According to HSE06 ΔSCF on r2SCAN geometries, a pair made of an arsenic-on-silicon substitution and a carbon-on-silicon substitution in alpha-quartz silicon(IV) oxide (charge +1, atom: As with 4 O at 1.62 to 1.72 Å, part of the defect) (remark: such values missed their lab check) has an As 3d core-level binding energy shift relative to substitutional As on the Si site in charge state +1 of -1.59 eV.
At the rev-vdW-DF2 level, the elementary step AlH(CH3)2Cl* → AlH(CH3)Cl* + CH3* on IrAl(110) with mixed Al/Ir termination (remark: this method missed its lab check; a bond is so stretched that an adsorbate may be little more than its pieces; the barrier may be far too high, as the path may not begin at the reactant's lowest pose; no saddle, as the path falls straight to the products) shows an energy barrier of the proposed pathway from the adsorbed reactant of 0.20 eV.
According to r2SCAN+rVV10, Si2Cl6 adsorbed on bare Ti-terminated TiN(111) (1.08 intact molecules per nm²) (remark: the slab's magnetism is unchecked; the slab's magnetism is probably much exaggerated; at best metastable, as a reacted form is lower in r2SCAN+rVV10) has a net Bader charge of the adsorbate of -0.42 e, a work function shift upon adsorption of -0.96 eV and an absolute net spin population of the adsorbate from Hirshfeld analysis of 0.38 μB.
According to transition-state theory on r2SCAN+rVV10, the reaction C4H9S* + NH3 → BuSH + NH2* at a full inhibitor layer of butanethiol (bound by BuSH → C4H9S* + ½ H2; 5.7 per nm²) on clean Ru(0001) surface (lateral cell area 1.57 nm², under 10 Pa of gas) (remark: this method missed its lab check on layers' densities and losses; a higher saddle may lie on the way) has a log10 of the rate constant of the reverse reaction in s⁻¹ at 250 °C of 10.3 and a log10 of the fraction of impinging molecules that react at 250 °C of -15.5.